| formula | symmetry | system | method | result |
|---|---|---|---|---|
| GeSi3 | P3m1 | +2.4% biaxial strain in the (0001) plane | GLLB-SC | mean electron mass 0.29 m_e |
| PtSe2 | - | freestanding sheet, on the lattice of PtS2 | DFT-PBEsol | electron affinity 4.32 eV |
| ordered Sc0.5In0.5N | R-3m | - | PET-MAD-S 1.6 (machine-learned potential) | elastic constant C44 90.07 GPa |
| Al2LuO6Y | P-3m1 | -1% biaxial strain in the (0001) plane | DFT-PBE | energy relative to the unstrained cell 1.849 meV/atom; mean in-plane stress, positive in tension -2.483 GPa |